Calculated properties

alpha-quartz GeO₂, vacancy on the Ge sublattice (VGe), q = -4 by r²SCAN (remark: such values missed their lab check; an unsure alignment) → Ge 2p binding energy shift relative to defect-free bulk in the initial-state approximation (single atom 3.6 Å from the defect centre) -1.93 eV, initial-state EB(defective) − EB(pristine) for O 1s, averaged over 2 atoms 3.9 Å from the defect center -2.15 eV, initial-state Ge 2p ΔBE referenced to the defect-free host (1 atom, distance to defect center 4.3 Å, algebraic minimum over 2 nonequivalent sites at that distance) -2.34 eV, Ge 2p BE(defective) − BE(pristine), initial state only, single atom, higher-valued of 2 kinds of site at 4.3 Å from the defect centre -2.21 eV, initial-state O 1s ΔBE referenced to the defect-free host (1 atom, distance to defect center 4.3 Å, algebraic minimum over 2 nonequivalent sites at that distance) -2.44 eV, O 1s BE(defective) − BE(pristine), initial state only, single atom, higher-valued of 2 kinds of site at 4.3 Å from the defect centre -2.36 eV
N on the O sublattice at the 180° domain boundary on (010) in polar orthorhombic Hf₀.₅Zr₀.₅O₂ (Pca2_1, No. 29), X2^- mode keeps its sign across the DW, polar layers unshifted, [001] layered cation ordering, q = -1, O_4c site at (0.25, 0.25, 0.25) in the nonpolar reference cell, 1 defect/53 Å² of DW, DW motion by O shifts inside the cation tetrahedra by r2SCAN on r2SCAN+rVV10 geometries (remark: not checked against measurements; uncorrected for its images' field, which can attract the wall) → barrier to the wall stepping through the defect in the more favorable direction 0.117 eV, harder-direction activation barrier for a domain-wall step across the defect 0.330 eV, highest overall energy barrier for domain-wall motion past the defect in the easier direction 0.358 eV, maximum cumulative energy rise as the domain wall passes the defect, harder direction 0.367 eV
amorphous mixed oxide of indium, gallium and zinc in the atomic proportions 5:1:6, Zn atom (bonded to 4 O at 1.92 to 2.10 Å), defect-free, melt-quenched sample 4 by r²SCAN (remark: such values missed their lab check; a learned potential made the glass) → ⁶⁷Zn quadrupole coupling constant (C_Q) 26.6 MHz, electric-field-gradient (EFG) asymmetry η 0.33
free-standing Hf₀.₅Zr₀.₅O₂ slab (parent phase: tetragonal P42/nmc, orientation: (110), cation layers: 4), hkl relative to a 3.6 Å × 3.6 Å × 5.2 Å cell, alternating Hf and Zr cation planes, each surface covered with 2 H₂O per 26 Å² cell by r2SCAN+rVV10 (remark: not checked against measurements) → average bond length d_avg in cation layer 1 from the surface (mean of both sides of the slab) 2.191 Å, average bond length d_avg in cation layer 2 from the surface (mean of both sides of the slab) 2.134 Å
gas-phase dissociation WCpH2⁺ → WH2 + Cp⁺ by ωB97M-V//ωB97X-D3(BJ) (remark: not checked against measurements) → dissociation energy at 0 K 5.78 eV
unsupported (110) nanosheet of 10 cation layers taken from cubic rock-salt MgO (Fm-3m), 2×2 slab model with a 50 Å² cross section, 1 H₂O added to each of its two faces by LDA on r2SCAN+rVV10 geometries (remark: the same calculation in r2SCAN+rVV10 missed its lab check) → γ_surf (mean of both faces, relative to the crystal and free H2O at 0 K) 1.65 J/m^2, binding energy per adsorbed H₂O relative to the pristine film (negative for favorable binding) -2.787 eV
hydrogenated amorphous silicon carbide (SiC:H) with 42% H (modelled as Si40C44H60), reaction Si-Si + H2O → Si-OH + H-Si of one molecule with one Si-Si bond, at one 2.4 Å bond picked as typical, with the attacked Si bonded to 1 H, 1 C and 2 Si, and the leaving Si to 3 C and 1 Si at angles of 89°, 111° and 119° to the bond by r2SCAN+rVV10 (remark: barely checked against measurements; the glass is a bond-switching model; probably about 0.2 eV too low, to judge by coupled cluster on molecules) → energy of the activated complex relative to the free gas and the bare glass 2.71 eV, transition-state energy above the molecule's lowest state beside the bond 3.23 eV
Σ77 (645)[11-2] symmetric tilt grain boundary in bcc W by r²SCAN (remark: not checked against measurements) → separation work 5.13 J/m^2
gaseous RuOI2⁻, doublet, anion of: diiodooxoruthenium by ωB97X-D3(BJ) → Ru partial atomic charge (Hirshfeld) 0.16 e, O partial atomic charge (Hirshfeld) -0.36 e, per-atom I Hirshfeld charge -0.40 e, Hirshfeld spin density on Ru 0.71, Hirshfeld spin density on O 0.24, unpaired spin population on each iodine from Hirshfeld analysis 0.02
the aqueous cleavage of the In-N bond of In(OH)F(H2O)-NHIn(OH)2(H2O) (a cluster model of InN) by F⁻, 3 further explicit waters, etchant at 1 mol/L, a path on which the metal first binds the new group by LC-ωPBE-D3(BJ)/SMD//B3LYP-D4 (remark: this method missed its lab check; the change with temperature is unreliable; the metal has fewer neighbors than in many solids, so may react far more easily than its film; the metal may hold too few waters; ωB97M-V's barriers on metals are below measured ones; forms with a further bridge, which can be much lower, were left out) → log10 of the reaction rate per bond in 1/s from the Eyring equation at 80 °C with 1 M etchant 2.7
antipolar Pbca phase of ZrO₂ with 6.25% of the cations replaced by La, another 6.25% by Al and 3.12% of the O atoms removed for charge compensation, 0 GPa, Zr₂₈La₂Al₂O₆₂ quasirandom supercell, single configuration by r²SCAN (remark: not checked against measurements; the polar phase is strongly distorted) → energy difference from the polar Pca2_1 phase, E − E(Pca2_1) -0.7 meV per formula unit
amorphous mixed oxide of indium, gallium and zinc in the atomic proportions 1:3:2, O atom (bonded to 1 In, 1 Ga and 2 Zn; 3.84 Å from the defect) at interstitial H (charge +1; as a hydroxyl; nearest metals Ga at 2.3 Å, Zn at 2.7 Å, In at 2.7 Å, Ga at 2.9 Å and In at 2.9 Å) by HSE06 on r2SCAN geometries (remark: such values missed their lab check; a learned potential made the glass) → ¹⁷O QCC (C_Q) 0.84 MHz